Q: What does ωB97X-D3(BJ) give for gaseous NiF2 (name: nickel difluoride)?
A: The vibrational zero-point energy is 0.103 eV.

Task: estimate the ωB97X-D3(BJ) result for gaseous Rh(acac)3 (name: tris(acetylacetonato)rhodium).
Answer: distance between the central Rh atom and a coordinating O atom 1.996 Å, smallest angle subtended at rhodium by two bonded oxygen atoms 88 deg and max. bond angle O-Rh-O 176 deg

Task: estimate the DFT-HSE06 result for an O vacancy in amorphous In-Zn oxide (In:Zn = 1:1) (mean over 4 sites with 2 In + 2 Zn around the O site, Fermi level at the conduction band minimum, against ½O2) (remark: a learned potential made the glass; not checked against measurements; some of its traps are shallow in r2SCAN, and may ionise in a larger cell).
Answer: formation energy at charge 0 3.30 eV

Task: estimate the RPBE ΔSCF on r2SCAN+rVV10 geometries result for a C atom (bonded to 3 H and N, and to Ru of the surface; one of 2 alike) of intact adsorbed Sn(NMe2)4 on bare RuAl(110) (coverage 1.00 per nm²) (remark: not checked against measurements; partly dissociated, with a bond stretched by over 18%; at best metastable, as a reacted form is lower).
Answer: C 1s binding energy shift with respect to C bound to 3 H and one N in gas-phase TDMASn after adding the work function of the adsorbate-free surface -1.10 eV

Task: estimate the HSE06 on r2SCAN geometries result for a Zn atom (bonded to 4 O; 3.76 Å from the defect) at interstitial H (charge +1; as a hydroxyl; nearest metals Zn at 2.3 Å, Zn at 2.4 Å, Zn at 2.5 Å, Zn at 2.8 Å and Zn at 3.2 Å) in amorphous GaZnO_x (Ga/Zn = 1/1) (remark: such values missed their lab check; a learned potential made the glass; the sign means little, as η is near 1).
Answer: electric quadrupole interaction constant C_Q(⁶⁷Zn) -13.3 MHz

Task: estimate the RPBE result for a 6-atom Ta cluster on Cu(100) (lowest form found, unreacted with the surface) (remark: the same calculation in r2SCAN+rVV10 missed its lab check; a larger cell may hold a lower, longer shape; rests on an intact structure that is metastable against reacting with the surface).
Answer: average adatom–adatom binding energy per atom of the cluster, isolated-adatom reference (positive = attractive) 1.98 eV, dissociation energy for loss of one atom as an isolated adatom 1.98 eV, energy per atom relative to the bulk metal 1.68 eV, E_bind per atom, free-atom reference (positive = stable) 5.79 eV, energy required to break up into separate 4- and 2-atom clusters on the surface 2.14 eV and energy required to break up into separate 3- and 3-atom clusters on the surface 2.41 eV

Task: estimate the r2SCAN+rVV10 result for the C interstitial in wurtzite cadmium(II) selenide.
Answer: QTAIM charge of the C atom with the defect in the +3 charge state -0.60 e, QTAIM charge of the C atom with the defect in the +2 charge state -0.59 e, QTAIM charge of the C atom with the defect in the +1 charge state -0.71 e and QTAIM charge of the C atom with the defect in the 0 charge state -0.80 e

Task: estimate the RPBE on r2SCAN geometries result for slip by 1/2[1-10] on (111) in elemental silver (Fm-3m) (remark: not checked against measurements).
Answer: γ_usf with in-plane atomic positions held fixed and relaxation along the plane normal 252 mJ/m²

Q: What does r2SCAN+rVV10//rev-vdW-DF2 give for the surface step RhCl(PF3)2* + Si* → Rh(PF3)2* + SiCl* on the (111) face of rhodium (remark: this method puts whole depositions too far uphill; the slab's lower magnetic state isn't used)?
A: The ΔE of reaction with adsorbates at infinite separation is 0.02 eV.

Q: What does r2SCAN+rVV10 give for a rearranged form of amorphous InGaZnO4 with OH, after adsorbing 0.9 HF per nm² (1.16 nm² cell) (remark: one patch of a glass that a learned potential made)?
A: The shift of the vacuum level from the unmodified surface, relative to the potential deep in the slab is 0.11 eV.

Q: What does r2SCAN+rVV10 give for lone calcium adatom on suspended monolayer 1H-WSe2 with a tungsten monovacancy (remark: this method missed its lab check)?
A: The E_sheet + E_free atom − E_sheet+atom at the most stable site is 6.26 eV, the transition-state energy relative to the isolated atom, for passage through the sheet is -3.77 eV, the energy at the most stable site relative to bulk Ca is -4.02 eV, the transition-state energy for passing through the sheet, relative to bulk Ca is -1.53 eV, the relative energy of the deepest site (zero: adatom on pristine sheet) is -5.29 eV and the saddle-point energy for permeation through the sheet, relative to an adatom on the pristine sheet is -2.79 eV.

Task: estimate the ωB97M-V/C-PCM//B3LYP-D4 result for the splitting of Hf(OH)3-OHf(OH)3 (model cluster for HfO2) at its Hf–O bond by aqueous HF with two etchant molecules taking part (3 further explicit waters, etchant at 1 mol/L, its parts already together, an alternative to the lowest path found, a path on which the metal first binds the new group) (remark: this method missed its lab check; the metal has fewer neighbors than in many solids, so may react far more easily than its film; the metal may hold too few waters; ωB97M-V's barriers on metals are below measured ones; forms with a further bridge, which can be much lower, were left out).
Answer: ΔG‡(25 °C, largest rise from reactants or any earlier minimum) 74.6 kJ/mol

Q: What does RPBE+D4 give for interfacial S in the Ir(111)/two-layer graphene coincidence supercell (one solute atom per 0.83 nm², matched at 13:16 surface cells, rotated by 13.9°, graphene strained by -0.5% and -0.5%) (remark: the same calculation in r2SCAN missed its lab check; an idealized interface, with no sites tried inside the graphene)?
A: The W_sep(with solute) − W_sep(clean) per solute atom (Rice-Wang, solute on the graphene fracture surface) is 3.65 eV.

Q: What does ωB97X-D3(BJ) give for gaseous Re(NH2)⁻ (sextet, anion of: amidorhenium) (remark: a structure keeps a stray imaginary mode)?
A: The distance between the rhenium and nitrogen atoms is 2.058 Å.

Task: estimate the HSE06 on r2SCAN+rVV10 geometries result for zinc blende AlN with Zn on 4.17% of the cation sites and Si on 4.17% of the cation sites (stress-free, one quasi-random Al44Zn2Si2N48 cell) (remark: this method missed its lab check).
Answer: computed energy gap (counting any defect levels) 3.31 eV

Q: What does RPBE give for H located at the Σ5 (001) twist grain boundary of bcc Mo (one solute atom per 0.99 nm²) (remark: the same calculation in r2SCAN missed its lab check)?
A: The lowest segregation energy, referenced to an interstitial site in bulk Mo (negative values favour segregation) is -0.87 eV.

Task: estimate the PW6B95-D3(BJ)//ωB97X-D3(BJ) result for SiHCl3 + Al(CH3)3 → SiHCl2CH3 + Al(CH3)2Cl (gas-phase ligand exchange) (remark: not checked against measurements).
Answer: ΔH of reaction at 298 K -93.6 kJ/mol

Q: What does RPBE//rev-vdW-DF2 give for CH2OH adsorbed on Ni(111) (remark: the same calculation in rev-vdW-DF2 missed its lab check)?
A: The formation energy E_f with respect to gaseous CH4, H2O and H2 is 2.09 eV.

Task: estimate the r2SCAN ΔSCF on r2SCAN+rVV10 geometries result for an N atom (in C3H8N; bonded to 2 C, and to Si of the surface) of reacted Hf(NEtMe)4 (split into C6H16HfN2 (on O and Si) and 2 × C3H8N (on Si)) on dried amorphous SiO2, with strained, exposed Si and 1.4 free OH per nm² (coverage 0.69 per nm²) (remark: not checked against measurements; one small patch, and a learned potential made the glass; the surface is metastable, as it has a lower form; other products may be lower).
Answer: XPS chemical shift of N 1s referenced to N bonded to 2 C and one Hf in TEMAHf vapor 1.06 eV, N 1s initial-state shift vs. N bonded to 2 C and Hf in TEMAHf vapor 1.22 eV and screening contribution to the N 1s binding energy shift with respect to N bound to 2 C and Hf in gaseous TEMAH -0.16 eV

Task: estimate the DFT-HSE06 result for an interface-adjacent O vacancy for o-Hf0.5Zr0.5O2(100) on a-SiO2 (5.7 Å into the amorphous SiO2 from interface 1, at a site bonded to 2 Si) (remark: one site in one model; a metastable level; includes a wider rearrangement of the stack; not converged with the cell's size; this method missed its lab check).
Answer: ε(+2/+1) − E_VBM (orthorhombic Hf0.5Zr0.5O2) 3.38 eV, transition level below conduction band of orthorhombic Hf0.5Zr0.5O2 (+2/+1) 2.19 eV, defect level (+2/+1) above EV of a-SiO2 3.81 eV, trap depth below the conduction band of amorphous SiO2, +2/+1 transition 3.66 eV, ε(+1/0) − E_VBM (orthorhombic Hf0.5Zr0.5O2) 3.00 eV and transition level below conduction band of orthorhombic Hf0.5Zr0.5O2 (+1/0) 2.57 eV

Task: estimate the DFT-r2SCAN result for a Ga atom (bonded to 4 O; 2.40 Å from the defect) at interstitial H (charge +1; as a hydroxyl; nearest metals Ga at 2.4 Å, Zn at 2.4 Å, Zn at 2.6 Å, Ga at 3.2 Å and Zn at 3.4 Å) in amorphous phase of In-Ga-Zn-O with 1:3:6 cation stoichiometry (remark: not checked against measurements; a learned potential made the glass; without the cell's charged background, about 0.2 eV higher per unit of positive charge; with the core hole its sign may differ).
Answer: Ga 1s binding energy shift in the initial-state approximation, relative to the Ga mean in the pristine film 0.11 eV and ΔEB(Ga 1s, initial state) with respect to the same site in the defect-free cell 0.37 eV

Task: estimate the r2SCAN with HSE06 band edges result for P incorporated on the O sublattice in anatase titania (in the growth that favours it most, with chemical potentials relative to the elements of -0.02 eV for P and -3.69 eV for O) (remark: not checked against measurements).
Answer: formation energy at the VBM for charge state +5 -13.89 eV, formation energy at the VBM for charge state +3 -6.91 eV, formation energy at the VBM for charge state +1 -0.12 eV and formation energy at the VBM for charge state -1 6.53 eV

Task: estimate the HSE06//r2SCAN+rVV10 result for Ge(100)-p(2×2) + 1.6 O/nm², adsorbed on the bare buckled-dimer surface (1.28 nm² cell) (remark: a rebuilt layer, which a real surface needn't reach; r2SCAN+rVV10 missed its lab check on level shifts).
Answer: shift of the vacuum level from the unmodified surface, relative to the potential deep in the slab 0.24 eV

Q: What does r2SCAN + Landauer transport give for the Al-terminated θ-CuAl2(110) / L12 Al3Sc(111) junction (listed from the bottom up, matched at 4:3 surface cells, strained by up to 2.1%, close-packed rows parallel) (remark: this method missed its lab check on sharp joins of pure metals; an idealized interface)?
A: The AR is 1.79 fΩ m², the average electron reflection probability R from the lower CuAl2 side is 65.9 %, the mean interface reflection probability for electrons from the upper Al3Sc is 44.2 % and the areal Landauer conductance is 0.3075 ×10¹⁵ S/m².

Q: What does HSE06 on r2SCAN+rVV10 geometries give for a free-standing (100) film of 6 cation layers cut from polar orthorhombic (Pca21) ZrO2 (polar axis c, at -3% biaxial strain, bare) (remark: not checked against measurements)?
A: The surface energy γ (mean of both faces, relative to the equally strained crystal) is 1.42 J/m2, the energy above the unstrained bulk P21/c phase is 498.0 meV per cation, the energy of the equally strained parent crystal relative to the unstrained bulk monoclinic (P21/c) phase is 141.4 meV per cation and the magnitude of the vacuum-level step across the film is 0.00 eV.

Q: What does scalar-relativistic PBE0 give for an isolated neutral Na–Kr atom pair (lowest electronic state found, relative to the separate atoms) (remark: not checked against measurements)?
A: The E_int at R = 0.2 Å is 7612.1 eV, the E_int at R = 0.25 Å is 4792.4 eV, the E_int at R = 0.3 Å is 3143.0 eV, the E_int at R = 0.35 Å is 2138.5 eV, the E_int at R = 0.4 Å is 1509.6 eV and the E_int at R = 0.45 Å is 1103.5 eV.

Q: What does DFT-r2SCAN give for amorphous indium-hafnium oxide with a cation ratio of In:Hf = 5:1 (remark: a learned potential made the glass; not checked against measurements)?
A: The share of linked metal-oxygen polyhedra that share a corner is 65 %, the share of linked metal-oxygen polyhedra that share an edge is 33 % and the share of linked metal-oxygen polyhedra that share a face is 2 %.

Q: What does transition-state theory on optB88-vdW//r2SCAN+rVV10 give for dichlorobis(cyclopentadienyl)hafnium adsorbed on a full inhibitor layer of acetylacetone (enol) (bound by Hacac + NH2* → C5H7O2* + NH3; 3.4 per nm²), less one molecule per cell, on amorphous Si3N4 with surface densities of 4.3 NH2 and 4.3 NH per nm² (1.16 nm² cell, gas at 10 Pa) (remark: not checked against measurements; one patch of a glass that a learned potential made; the slab has a lower form; with estimated vibrations)?
A: The base-10 logarithm of the equilibrium fractional coverage of the intact adsorbate at 250 °C, without reactions is -2.5.

Task: estimate the r2SCAN with a full core hole result for an O atom (neighbours Ga at 1.87 Å (which has 5 O), Ga at 1.90 Å (4 O), Zn at 1.98 Å (4 O); 3.96 Å from the defect) at an O vacancy (charge +2; the missing O was bonded to 1 In, 1 Ga and 1 Zn; nearest metals In at 2.2 Å, Ga at 2.5 Å, Zn at 2.7 Å, Zn at 3.0 Å and Ga at 3.8 Å) in amorphous phase of In-Ga-Zn-O with 1:3:2 cation stoichiometry (1 eV broadening, energy scale calibrated to ZnO's measured peak) (remark: not checked against measurements; a learned potential made the glass; includes a lasting rearrangement of the glass).
Answer: absolute height of the 1st of 2 peaks in the oxygen K-edge absorption spectrum 1.33 Mb and O K-edge absorption cross section at the 2nd of 2 peaks 0.62 Mb

Q: What does r2SCAN ΔSCF on r2SCAN+rVV10 geometries give for a C atom (bonded to 2 H, C and Al; C-C 1.54 Å, C-Al 2.02 Å) of intact adsorbed AlEt3 on am-Al2O3 with a surface OH concentration of 7.2 per nm² (coverage 0.90 per nm²) (remark: not checked against measurements; one small patch, and a learned potential made the glass; the surface is metastable, as it has a lower form)?
A: The C 1s chemical shift referenced to C attached to 2 H, C and Al in triethylaluminum (TEA) vapor is -1.25 eV, the initial-state part of the C 1s shift (relative to C bonded to 2 H, C and Al in gaseous AlEt3) is -0.35 eV and the final-state (screening) part of the C 1s shift (relative to C bonded to 2 H, C and Al in gaseous AlEt3) is -0.90 eV.

Task: estimate the r2SCAN-D4//ωB97X-D3(BJ) result for the gas-phase dissociative electron attachment e⁻ + PPhCl2 → PPhCl + Cl⁻ (remark: not checked against measurements).
Answer: thermochemical threshold at 0 K -0.38 eV

Task: estimate the ωB97M-V/SMD//B3LYP-D4 with 12 explicit outer waters result for the reaction [Al(H2O)6]³⁺ + C4H2O4²⁻ ⇌ [Al(C4H2O4)(H2O)4]⁺ + 2 H2O in aqueous solution (ligand, in any protonation state: maleate) (remark: this method missed its lab check; the method's mean absolute error on like measurements is 1.8 log units).
Answer: base-10 logarithm of the binding constant K at 25 °C 6.9 and standard molar Gibbs energy of reaction at 25 °C -39.6 kJ/mol